Calculated properties

Within DD-PBE0 on HSE06 geometries, antisite C on the Si sublattice next to a Ga-on-Si substitution (C(Si)–Ga(Si)) in 4H-silicon carbide [P6_3mc] (4H polytype, charge 0, spin 1/2, on the hexagonal site of Si and the quasi-cubic site of Si, about Cs symmetry, nucleus: Si with 4 C at 1.87 to 1.93 Å, 1.93 Å from the atom with the most spin, mean of 2 alike) (remark: the isotropic part lacks core polarization) is found to have a Si-29 contact hyperfine constant of 22.4 MHz and an axial spin-dipolar term b of the ²⁹Si A-tensor (A∥ = a_iso + 2b) of -1.16 MHz.
Within PBEsol on HSE06 geometries, Bi on a lattice site next to S on a lattice site (Bi(Si)–S(Si)) in c-silicon (charge 0, spin 1/2, about Cs symmetry, nucleus: Si with 4 Si at 2.36 to 2.37 Å, 5.87 Å from the atom with the most spin, mean of 2 alike) (remark: probably depends on the cell's size; the isotropic part lacks core polarization) is found to have a Si-29 contact hyperfine constant of -19.8 MHz and an axial spin-dipolar term b of the ²⁹Si A-tensor (A∥ = a_iso + 2b) of -0.35 MHz.